DFT results

[r2SCAN meta-GGA] CuAu3 (space group I4/mmm, tetragonal): density ρ = 16.82 g/cc, signed distance to the hull of all other phases (positive above) = 17 meV atom⁻¹, cohesive energy (E_coh) = 3.56 eV per atom, Fermi-level density of states = 0.26 per eV per atom
[r2SCAN+rVV10] Sb4Te2S (space group R-3m), neutral S vacancy: change in total supercell magnetisation on introducing a vacancy = 0.00 μB
[r2SCAN meta-GGA] Ti4MoCo (space group Cmmm, orthorhombic): total magnetic moment per atom = 0.53 μ_B/atom
[r2SCAN meta-GGA] AsTe3 (11-26) (space group R-3m, rhombohedral): r²SCAN adsorption energy E_ads of molecularly adsorbed NH3 = -0.23 eV
[r2SCAN meta-GGA] CrWO4 (space group Cmmm, orthorhombic): density ρ = 7.92 g/cc, signed distance to the hull of all other phases (positive above) = 42 meV atom⁻¹, cohesive energy (E_coh) = 6.11 eV per atom
[r2SCAN meta-GGA] 4H-SnS2 (space group P63mc, hexagonal): density ρ = 4.14 g/cc, signed distance to the hull of all other phases (positive above) = -82 meV atom⁻¹, cohesive energy (E_coh) = 3.55 eV per atom [observed: SnS2 (P-3m1): density 4.3 g/cm³, cohesive energy 3.49 eV per atom (heats of formation)]
[r2SCAN+rVV10] Fe3Co (space group P4/mmm): total magnetic moment per atom = 2.43 μ_B/atom [observed: Fe3Co (phase not stated): saturation moment per atom 2.5 μB (approximate peak value of Fe-Co alloys near this composition)]
[r2SCAN meta-GGA] Mn3Co4Ge (310) (space group Im-3m, cubic): surface formation energy = 2.21 J m-2